Computed values

Formula & Symmetry & Case & Functional & Remark & Result \\
\hline
bare WC(0001), ending in W & - & ordered monolayer of the carboxylic acid C13H26O2 (R-COOH → RCOO* + ½ H2, R = dodecyl) & BEEF-vdW on rev-vdW-DF2 geometries & this kind of calculation missed its lab check; at one density or more, a carboxylate has bent over, and binds through its carbon too & surface density that minimises the energy per adsorbed molecule (3.9, 4.55 and 5.47 compared) 3.90 molecules/nm² \\
amorphous In-Ga oxide (In:Ga = 1:5) & - & Ga atom (bonded to 4 O; 3.91 Å from the defect) at an O vacancy (charge 0; the missing O was bonded to 3 Ga; nearest metals Ga at 1.9 Å, Ga at 2.2 Å, Ga at 2.4 Å, Ga at 2.6 Å and Ga at 3.9 Å) & DFT (r2SCAN) & not checked against measurements; a learned potential made the glass; with the core hole its sign may differ & Ga 1s XPS binding energy shift (initial-state approximation) referenced to the mean of all Ga sites in the defect-free film -0.22 eV; change in the atom's initial-state Ga 1s binding energy on introducing the defect 0.00 eV \\
amorphous 2:3:1 indium-gallium-zinc oxide & - & Ga atom (bonded to 5 O; 3.13 Å from the defect) at interstitial H (charge -1; as a hydroxyl; nearest metals Ga at 2.3 Å, Ga at 2.4 Å, In at 2.7 Å, In at 2.8 Å and In at 3.0 Å) & LAK on r2SCAN geometries & such values missed their lab check; a learned potential made the glass; metals trap two of the electrons, and in HSE06 such forms are almost never as stable as charge +1; includes a lasting rearrangement of the glass & NQCC C_Q for Ga-71 10.2 MHz \\
C interstitial at the Σ5 (310)/[001] symmetric tilt GB in Cu3Au-type Al3Sc & - & area per solute atom of 1.06 nm² & DFT (PBEsol) & not checked against measurements & effect of solute on work of separation, per solute atom, Rice-Wang (positive = cohesion-enhancing, negative = embrittling), without solute rearrangement to other surface sites 0.04 eV \\
Te diffusion along the Σ11 (113)[1-10] symmetric tilt grain boundary in fcc Rh & - & - & DFT (PBEsol) & the same calculation in r2SCAN missed its lab check & sum of migration energy along [1-10] and any defect formation energy 2.44 eV; sum of migration energy along [33-2] and any defect formation energy 3.36 eV; change in diffusion activation energy from bulk to boundary (direction of lowest activation energy) -1.07 eV; Qgb,min − Q_bulk + E_seg -1.57 eV \\
amorphous Na2Si2O5 & - & one triplet O2 molecule, at one cell's bottleneck, in a ring of 3 Na, 3 Si and 6 O atoms, centred 1.8 Å from the nearest atom of the undisturbed glass, closest contact O to Na 2.35 Å & r2SCAN on r2SCAN+rVV10 geometries & not checked against measurements; a learned potential made the glass; bonds of the glass change; the search can miss sites where the gas takes an electron or reacts; one of the path's saddles is unconfirmed, so the barrier may be too low & percolation barrier for permeation through the glass, measured from the free gas 0.97 eV; migration barrier from the lowest-energy site to the highest saddle point on the most favorable path through the glass 0.85 eV \\
short-circuited oxide capacitor of tetragonal BaTiO3 (001) (P4mm) on SrRuO3(001) and under SrVO3(001), both electrodes with SrO termination & - & 17 cation planes thick, ending in TiO2, cubic perovskite SrRuO3 and cubic perovskite SrVO3 strained to fit the film, abrupt single-domain model, polarized away from the top interface, reached by spontaneous reversal from the opposite polarity & r2SCAN+rVV10 & not checked against measurements; sensitive to spin; a band edge is near the Fermi level in r2SCAN+rVV10, so carriers may spill into the film & electric displacement D at the film center 29.9 μC/cm2 \\
sixfold-coordinated site on ScF3(100) & - & ligand transfer F* + AlCl(CH3)2 → CH3* + AlFCl(CH3), which hands CH3 to a top Sc atom (originally bonded to 6 F), cell area 1.62 nm² & ωB97M-V//r2SCAN+rVV10 & not checked against measurements & initial-state adsorption energy E_ads (negative values indicate binding) -2.36 eV; net reaction energy including product desorption, relative to the separated reactants 0.66 eV; energy of the adsorbed product state with respect to the separated reactants -2.23 eV; desorption energy (E_des) of the gas-phase product 2.89 eV \\
aqueous cleavage of the Si-O bond of Si(CH=CH2)(CH3)2-OSiH3 (a cluster model of a silylated oxide or low-k film) by HF with H3O⁺ & - & extra explicit H2O: 3, etchant: 1 mol/L, preassociated, pathway: direct, no adduct & LC-ωPBE-D3(BJ)/SMD//B3LYP-D4 & this method missed its lab check & ΔG‡ at 25 °C (maximum rise in G from the reactants or any prior minimum) 82.8 kJ mol⁻¹; lg(k/s⁻¹) per bond from Eyring theory at 25 °C and c(preassociated etchant) = 1 mol/L -1.7 \\
otherwise hydrogen-terminated 4H-SiC(11-20) surface & - & reaction Si2H6(g) → SiH3* + SiH3* (dissociative adsorption; SiH3 goes to the Si atom and SiH3 to the C atom) at two bonded surface atoms (bare Si and bare C), simulation cell of area 1.07 nm² & r2SCAN+rVV10 & - & post-step minus pre-step surface dipole moment per cell (outward positive, any released gas excluded) -0.09 e Å \\
F at the coincidence-site-lattice (CSL) interface of Cu(111) and trigonal Ta2N(0001) with Ta termination & - & solute on an Cu site, 0.2 Å from the interface, 0.72 nm²/solute, 13:9 matched surface cells, rotated 13.9°, Ta2N strained by -1.2%/-1.2% & DFT (r2SCAN) & not checked against measurements; an idealized interface, with no sites tried inside the Ta2N; the solute relaxes over 1 Å off that site & solute binding energy relative to a substitutional site in bulk Cu, negative if bound -0.47 eV \\
a-In-Ga-O (cation ratio In:Ga = 1:1) & - & O atom (bonded to 1 In and 2 Ga at 1.87 to 2.14 Å), pristine structure from quench run 7 & LAK on r2SCAN geometries & such values missed their lab check; a learned potential made the glass & ¹⁷O quadrupole coupling constant (C_Q) 3.44 MHz \\
regular O atom near the a-Al2O3/a-In3GaZn2O8 interface & - & 2.0 Å into the amorphous Al2O3 from interface 1, total charge +1, reaction: O-H → H on another O, sought towards the channel's middle & r2SCAN + harmonic transition-state theory & one path at one site in one model; only H's modes are counted; no tunnelling; not checked against measurements & forward H/D kinetic isotope effect at 125 °C 2.3; forward H/D kinetic isotope effect at 400 °C 1.8 \\
substitutionally W-doped MgZnO2 (Pmc21, 6.25% of Mg sites, 1.3×10²¹ cm⁻³) & - & ordered (non-random) alloy, ordered array of neutral dopants, undoped-host r2SCAN cell, site point group Cs, SOC off & DFT (r2SCAN) & not checked against measurements; another form is close in energy, and other methods may prefer it & VBM shift upon doping, with host-core alignment -0.038 eV; unfolded spectral weight of the valence band maximum 86 %; VBM weight on W 0.2 %; difference in valence band edge energy between spin channels (minority minus majority) 0.005 eV \\
clean (-111) face of ZrO2 in the monoclinic phase & - & surface Zr atom (bonded to 6 O, and to N of the adsorbate; 1.4 Å below the adsorbate-free surface's top heavy atom; one of 2 alike) beside intact adsorbed N2H4, surface coverage 0.75 nm⁻² & HSE06 ΔSCF on r2SCAN+rVV10 geometries & its lab check passed, but had no case like this; less sure for a transition metal in a compound & Zr 3d5/2 binding energy shift relative to the substrate peak 0.04 eV \\
3C polytype of SiC (F-43m) with vanadium substituting for 3.12% of the silicon at a dopant density of 1.5×10²¹ cm⁻³ & - & without spin-orbit coupling, r2SCAN cell size and shape kept as before doping, periodically spaced neutral dopants, local point group -42m & LAK on r2SCAN geometries & not checked against measurements; another form is close in energy, and other methods may prefer it & magnetic moment per dopant atom 1 μ_B; site-projected magnetic moment of V 0.99 μ_B; magnetic moment on the neighbours of V -0.09 μ_B \\
amorphous Ga-Zn oxide (Ga:Zn = 1:2) & - & O atom (bonded to 4 Zn; 3.83 Å from the defect) at interstitial H (charge +1; as a hydroxyl; nearest metals Ga at 2.4 Å, Zn at 2.4 Å, Zn at 2.5 Å, Zn at 2.9 Å and Zn at 3.0 Å) & HSE06 on r2SCAN geometries & such values missed their lab check; a learned potential made the glass; includes a lasting rearrangement of the glass & ¹⁷O quadrupole coupling constant (C_Q) 1.72 MHz \\
bare hexagonal La2O3(0001) & - & F atom (bonded to 3 La of the surface; F-surface La 2.38 to 2.65 Å) of reacted hexafluorobutadiene (split into 3 × F (on La) and C4F3 (on La and O)), coverage 0.83 per nm² & r2SCAN ΔSCF on r2SCAN+rVV10 geometries & its lab check passed, but had no case like this; other products may be lower; a little less sure, as it converged slowly & F 1s BE (vs. E_vac of the adsorbate-free surface, one-point calibration to experiment) 688.91 eV \\
AlN (wurtzite), Ca content 8.33% and Ti content 8.33% of cation sites & - & uniform switching path through layered-hexagonal, (0001) film, ε_biax = -3%, one quasirandom Al40Ca4Ti4N48 cell & r2SCAN+rVV10 & this method missed its lab check; real films switch at far lower fields & intrinsic Ec from the steepest slope of the path (forward) 47.0 MV/cm; backward-switching intrinsic Ec, from the steepest gradient of the energy–polarization path 44.6 MV/cm \\
Si–H cleavage reaction of SiH(OH)2-H with HF2⁻ in water & - & 3 added explicit waters, c(etchant) = 1 mol/L, along the associative path & r2SCAN-D4/SMD//B3LYP-D4 & this method missed its lab check & ΔG‡ at 25 °C (maximum rise in G from the reactants or any prior minimum) 37.4 kJ mol⁻¹; log10 of the reaction rate per bond in 1/s from the Eyring equation at 25 °C with 1 M etchant 6.2 \\
isolated Zn adatom at a close-packed step edge of Ag(100) & - & - & r2SCAN+rVV10 & - & shortest distance to an Ag atom at the bottom of the step 2.60 Å; AIM atomic charge at the step's foot 0.21 e; magnitude of the Hirshfeld spin moment at the step's foot 0.00 μ_B \\
amorphous In-Ga-Zn oxide (In:Ga:Zn = 5:1:6) & - & In atom (bonded to 5 O; 3.80 Å from the defect) at interstitial H (charge -1; as H on metal; nearest metals Zn at 1.6 Å, In at 2.0 Å, Zn at 2.4 Å, Zn at 2.6 Å and Zn at 3.2 Å) & DFT (r2SCAN) & such values missed their lab check, which had only other elements; a learned potential made the glass; usually not the lowest form at this charge; includes a lasting rearrangement of the glass & C_Q (e²qQ/h) of ¹¹⁵In -234 MHz; asymmetry parameter of the nuclear quadrupole interaction 0.29 \\
W & Pm-3n & A15 structure, in tension along [110], other stresses relaxed & DFT (r2SCAN) & - & true stress at 15% elongation 33.7 GPa \\
uncovered (111) face of iridium & - & band of the symmetric C-H stretch of CH2 bonded to C and Ir (one mode per cell) at the reacting site after the step Ru(EtCp)2 → C14H17Ru* + H* (Ru(EtCp)2 dissociates at a C-H bond of an ethyl's CH3), simulation cell of 1.0 nm² & r2SCAN+rVV10 & the product may have lower forms & mean bond distance of the stretching bonds 1.096 Å; axial component of the bond's Cartesian interatomic force constant 28.9 eV/Å² \\